| compound | system | theory | remark | Arrhenius activation energy of desorption of the gaseous product (250 °C) [eV] | log10 of the rate constant of desorption of the gaseous product in s⁻¹ (250 °C) |
|---|---|---|---|---|---|
| a-HfO₂ with a surface OH coverage of 6.7 per nm² | reaction O-H* + HfCl4 → O-HfCl3* + HCl at a full inhibitor layer of pivalic acid (bound by tBuCOOH + OH* → C5H9O2* + H2O; 3.3 per nm²), A = 1.19 nm², P = 10 Pa | transition-state theory on ωB97M-V//r2SCAN+rVV10 | not checked against measurements; one patch of a glass that a learned potential made; the inhibitors move aside, over an unknown barrier; with estimated vibrations | 0.70 | 7.5 |